Simulation summary

Task: estimate the r2SCAN+rVV10 result for silver metaphosphate (AgPO3) (space group #20) (spin-unpolarized).
Answer: theoretical band gap 2.7 eV

Q: What does DD-r2SCANH with spin-orbit coupling give for WMg3O6 (space group #146)?
A: The theoretical band gap is 5.9 eV.

Task: estimate the hybrid DFT (HSE06) result for corundum-type gallium(III) oxide.
Answer: theoretical band gap 4.6 eV
When it is measured, the band gap is 5.1 eV (α, corundum).

Q: What does hybrid DFT (HSE06) give for CuKS (space group #194)?
A: The theoretical band gap is 1.7 eV.

Q: What does DFT (r2SCAN) give for ZnCu2Br4 (space group #111)?
A: The theoretical band gap is 1.5 eV.

Q: What does hybrid DFT (HSE06) give for Ti3K5O6F5 (space group #4)?
A: The theoretical band gap is 2.8 eV.

Task: estimate the hybrid DFT (HSE06) result for KScO2 (space group R-3m).
Answer: theoretical band gap 5.4 eV

Task: estimate the r2SCAN+rVV10 result for Pb2HfS4 (space group Cmce).
Answer: theoretical band gap 1.1 eV